[SCAN+rVV10] Al2 Ir1 Mg4 Pt1 (space group P-6m2): DOS within ~0.2 eV of E_F = 0.421 states/eV per atom
[rVV10] NbSn2Se6 (space group C2/m), at 2 GPa: DOS within ~0.2 eV of E_F = 0.257 states/eV per atom